Computed values

compound	symmetry	measured	theory	remark	calculated energy gap including spin-orbit interaction [eV]
rhombohedral Zr3Hf2P2Te4	R-3m	-	HSE06 hybrid DFT	-	0.00
WIr2Zn	P4/mmm	-	r2SCAN meta-GGA	-	0.00
tetragonal IrRh9Co2	P4/mmm	-	r2SCAN meta-GGA	-	0.00
Mn2Ni9Sn	P4/mmm	-	r2SCAN meta-GGA	-	0.00
AcMg2Pt	Cmcm	-	r2SCAN meta-GGA	-	0.00
Ti5NbSn2	I4/mmm	-	r2SCAN meta-GGA	-	0.00
Th4AsSe2S	P2/m	-	r2SCAN+rVV10	-	0.00
Li4SmTm3Te8	R-3m	-	HSE06 hybrid DFT	4f levels left out	1.27
YbPd	Pnma	YbPd (CsCl-type, Pm-3m): band gap = 0 eV (a metal, no gap)	r2SCAN meta-GGA	-	0.00
rhombohedral Y8NTe4S3	R-3m	-	r2SCAN meta-GGA	-	0.00
orthorhombic Ta4TiB6	Cmmm	-	r2SCAN meta-GGA	-	0.00
NbV2Pt	P42/mmc	-	r2SCAN meta-GGA	-	0.00
hexagonal ZnPt3SrB	P6/mmm	-	r2SCAN meta-GGA	-	0.00
orthorhombic Sn3Se2S	Immm	-	r2SCAN+rVV10	-	0.18
tetragonal PtZrHf	P4/mmm	-	r2SCAN meta-GGA	-	0.00
cubic PbTlCaNa	F-43m	-	HSE06 hybrid DFT	-	0.00